First-principles data

crystal  symmetry  case  method  ionization energy [eV]
Si2CO2  I-4m2  sheet, 2 layers  revPBE+D3(BJ)  7.07